Simulation summary

formula  space group  method  result  experiment
Li2HgSiO4  I-42m  r2SCAN  density 5.74 g/cm^3; cohesion energy 4.59 eV atom⁻¹  -
ZnCl2  P-31m, no. 162  r2SCAN  density 3.76 g/cm^3; energy above the lowest-energy combination of other phases 106 meV/atom; cohesion energy 2.63 eV atom⁻¹  ZnCl2 (phase not stated): cohesive energy = 2.726 eV per atom (experimental atomization energy per formula unit); ZnCl2 (tetragonal): density = 2.907 g/cm³
KGaGe2Se6  P1, no. 1  r²SCAN+rVV10  density 4.45 g/cm^3; energy above the lowest-energy combination of other phases -17 meV/atom; cohesion energy 3.49 eV atom⁻¹  -
Th2Pd2Sn  Immm, no. 71  r2SCAN  density 11.12 g/cm^3; cohesion energy 5.47 eV atom⁻¹; N(E_F) 0.643 per eV per atom  -
Na2BeB2O5  C2/c, no. 15  r2SCAN  density 2.53 g/cm^3; energy above the lowest-energy combination of other phases -14 meV/atom; cohesion energy 5.81 eV atom⁻¹  -
LiCrGeO4  P-4m2, no. 115  r²SCAN+U  density 4.69 g/cm^3  LiCrGeO4 (spinel, Fd-3m): density = 4.72 g/cm³ (X-ray density)
Cs4Mo2O7(O2)  P1  r²SCAN+U  density 4.29 g/cm^3; energy above the lowest-energy combination of other phases 40 meV/atom  -
LaScAs2  R-3m, no. 166  PBE  density 5.55 g/cm^3; energy above the lowest-energy combination of other phases 47 meV/atom; cohesion energy 5.00 eV atom⁻¹; N(E_F) 0.128 per eV per atom  -